{"formula": "Co₂Sc₃", "sg": "No. 12", "xc": "r²SCAN", "elastic constant C46 [GPa]": -3.8}